Mg4CuGaO6 in P2/m; GGA-PBEsol; bulk modulus: 146 GPa
YSc2InN4 in I-4m2; GGA-PBEsol; bulk modulus: 188 GPa
monoclinic Sc₄Ga₃N₇ in C2/m; PET-OMat-S (machine-learned potential); bulk modulus: 186 GPa
monoclinic VCo₂PtSi₂ in P2₁/m; SevenNet-l3i5 (machine-learned potential); bulk modulus: 205 GPa
2H-WSe₂; rev-vdW-DF2; bulk modulus: 51 GPa; vs experiment: bulk modulus 72 GPa
In2PSb in P-4m2; PET-OMat-S (machine-learned potential); bulk modulus: 46 GPa
tetragonal Cs₂SnGeBr₆ in P4/m; MACE-MPA-0 (machine-learned potential); bulk modulus: 21 GPa
rock-salt HfN in Fm-3m; SevenNet-l3i5 (machine-learned potential); bulk modulus: 260 GPa; vs experiment: bulk modulus 260 GPa